Calculated properties

low-density amorphous structure of InGaZnO4 at 5.53 grams per cubic centimetre, In atom (bonded to 6 O; 3.62 Å from the defect) at an O vacancy holding two H (charge +2; as one H on metal and a hydroxyl; the missing O was bonded to 2 In and 2 Zn; nearest metals In at 1.9 Å, In at 2.1 Å, Zn at 2.4 Å, Zn at 3.1 Å and Ga at 3.6 Å)
functional: LAK on r2SCAN geometries
remark: such values missed their lab check, which had only other elements; a learned potential made the glass
quadrupole coupling C_Q of ¹¹⁵In: 121 MHz

amorphous In-Zn oxide (In:Zn = 1:1), In atom (bonded to 6 O; 3.96 Å from the defect) at an O vacancy holding one H (charge +1; as H on metal; the missing O was bonded to 1 In and 3 Zn; nearest metals Zn at 1.9 Å, In at 1.9 Å, Zn at 2.1 Å, Zn at 2.6 Å and Zn at 3.3 Å)
functional: DFT-r2SCAN
remark: such values missed their lab check, which had only other elements; a learned potential made the glass
quadrupole coupling C_Q of ¹¹⁵In: -167 MHz
field-gradient asymmetry η: 0.68

amorphous In-Ga-Zn oxide (In:Ga:Zn = 2:2:1), In atom (bonded to 6 O; 3.87 Å from the defect) at interstitial H (charge -1; as H on metal; nearest metals In at 1.8 Å, In at 2.0 Å, Ga at 2.8 Å, In at 3.1 Å and Zn at 3.2 Å)
functional: HSE06 on r2SCAN geometries
remark: such values missed their lab check, which had only other elements; a learned potential made the glass; usually not the lowest form at this charge
quadrupole coupling C_Q of ¹¹⁵In: 276 MHz

a-InGaZnO (In:Ga:Zn = 10:1:1), In atom (bonded to 5 O; to 4 O without the defect; 3.20 Å from the defect) at an O vacancy (charge +2; the missing O was bonded to 3 In; nearest metals In at 2.3 Å, In at 2.5 Å, In at 3.0 Å, In at 3.2 Å and In at 3.5 Å)
functional: HSE06 on r2SCAN geometries
remark: such values missed their lab check, which had only other elements; a learned potential made the glass
quadrupole coupling C_Q of ¹¹⁵In: 255 MHz

a-InGaZnO (In:Ga:Zn = 3:1:2), In atom (bonded to 6 O at 2.13 to 2.24 Å), quenched, defect-free, sample ID 2
functional: HSE06 on r2SCAN geometries
remark: such values missed their lab check, which had only other elements; a learned potential made the glass
quadrupole coupling C_Q of ¹¹⁵In: 65 MHz

a-InGaZnO (In:Ga:Zn = 5:1:6), In atom (bonded to 5 O at 2.03 to 2.32 Å), quenched, defect-free, sample ID 2
functional: r2SCAN with semicore states
remark: such values missed their lab check, which had only other elements; a learned potential made the glass
quadrupole coupling C_Q of ¹¹⁵In: -263 MHz

a-InGaZnO (In:Ga:Zn = 1:3:6), In atom (with a share of the trapped electrons; neighbours O at 2.05, 2.15, 2.21 and 2.24 Å; nearest metal Ga at 2.60 Å; 4.67 Å from the defect) at an O vacancy holding one H (charge -1; as H on metal; the missing O was bonded to 2 In, 1 Ga and 1 Zn; nearest metals In at 2.0 Å, Zn at 2.0 Å, Ga at 2.5 Å, In at 2.6 Å and Zn at 3.1 Å)
functional: HSE06 on r2SCAN geometries
remark: such values missed their lab check, which had only other elements; a learned potential made the glass; the structure isn't a minimum in HSE06; metals trap two of the electrons, and in HSE06 such forms are almost never as stable as charge +1; includes a lasting rearrangement of the glass; the sign means little, as η is near 1
quadrupole coupling C_Q of ¹¹⁵In: -166 MHz
field-gradient asymmetry η: 0.97

a-InGaO (In:Ga = 1:1), In atom (bonded to 4 O; to 6 O without the defect; 2.63 Å from the defect) at an O vacancy (charge 0; the missing O was bonded to 1 In and 2 Ga; nearest metals Ga at 1.4 Å, Ga at 1.6 Å, In at 2.6 Å, In at 3.8 Å and In at 3.9 Å)
functional: HSE06 on r2SCAN geometries
remark: such values missed their lab check, which had only other elements; a learned potential made the glass
quadrupole coupling C_Q of ¹¹⁵In: -456 MHz

a-InGaZnO (In:Ga:Zn = 1:1:2), In atom (neighbours O at 2.03, 2.05, 2.05 and 2.09 Å; nearest metal In at 3.27 Å; 2.46 Å from the defect) at an O vacancy (charge +2; the missing O was bonded to 2 In and 1 Ga; nearest metals In at 2.2 Å, Ga at 2.5 Å, In at 2.5 Å, Zn at 3.4 Å and In at 3.9 Å)
functional: DFT-r2SCAN
remark: such values missed their lab check, which had only other elements; a learned potential made the glass; includes a lasting rearrangement of the glass
quadrupole coupling C_Q of ¹¹⁵In: 263 MHz
field-gradient asymmetry η: 0.48

amorphous In-Ga oxide (In:Ga = 1:2), In atom (neighbours O at 2.14, 2.14, 2.18, 2.34, 2.59 and 2.60 Å; H at 1.90 Å; nearest metal In at 3.09 Å; 1.9 Å from the defect) at an O vacancy holding one H (charge +1; as H on metal; the missing O was bonded to 4 In; nearest metals In at 2.1 Å, In at 2.2 Å, In at 2.3 Å, Ga at 3.3 Å and In at 3.6 Å)
functional: HSE06 on r2SCAN geometries
remark: such values missed their lab check, which had only other elements; a learned potential made the glass
quadrupole coupling C_Q of ¹¹⁵In: 243 MHz
field-gradient asymmetry η: 0.76

amorphous In-Ga-Zn oxide (In:Ga:Zn = 2:1:1), In atom (bonded to 5 O; 3.73 Å from the defect) at an O vacancy (charge 0; the missing O was bonded to 1 In and 2 Ga; nearest metals Ga at 1.6 Å, Ga at 1.6 Å, In at 2.1 Å, Zn at 3.2 Å and In at 3.2 Å)
functional: LAK on r2SCAN geometries
remark: such values missed their lab check, which had only other elements; a learned potential made the glass; the sign means little, as η is near 1
quadrupole coupling C_Q of ¹¹⁵In: -273 MHz

amorphous In-Ga-Zn oxide (In:Ga:Zn = 3:1:1), In atom (bonded to 5 O; 3.87 Å from the defect) at an O vacancy (charge +2; the missing O was bonded to 2 In and 2 Zn; nearest metals In at 2.0 Å, Zn at 2.3 Å, Zn at 2.3 Å, In at 3.0 Å and Zn at 3.4 Å)
functional: DFT-r2SCAN
remark: such values missed their lab check, which had only other elements; a learned potential made the glass; includes a lasting rearrangement of the glass
quadrupole coupling C_Q of ¹¹⁵In: -252 MHz
field-gradient asymmetry η: 0.88

a-In2O3, In atom (bonded to 5 O; 3.68 Å from the defect) at interstitial H (charge +1; as a hydroxyl; nearest metals In at 2.5 Å, In at 2.6 Å, In at 2.7 Å, In at 2.8 Å and In at 3.0 Å)
functional: DFT-r2SCAN
remark: such values missed their lab check, which had only other elements; a learned potential made the glass
quadrupole coupling C_Q of ¹¹⁵In: 166 MHz
field-gradient asymmetry η: 0.63

a-InZnO (In:Zn = 2:1), In atom (bonded to 5 O; 3.05 Å from the defect) at interstitial H (charge -1; as H on metal; nearest metals Zn at 1.6 Å, In at 2.1 Å, In at 3.1 Å, In at 3.6 Å and Zn at 3.6 Å)
functional: HSE06 on r2SCAN geometries
remark: such values missed their lab check, which had only other elements; a learned potential made the glass; usually not the lowest form at this charge
quadrupole coupling C_Q of ¹¹⁵In: 262 MHz